First-principles data

MACE-MPA-0 (machine-learned potential) predicts that Fe₄HfCa [F4̄3m, no. 216] has a Voigt–Reuss–Hill shear modulus of 48.73 GPa, an aggregate Young's modulus Y (VRH) of 128.0 GPa, a C11 of 167.2 GPa, a C12 of 87.81 GPa and a C44 of 55.91 GPa.

PBE gives PbSiGe₂ [P4̄m2, no. 115] a bulk modulus B_0 of 49 GPa.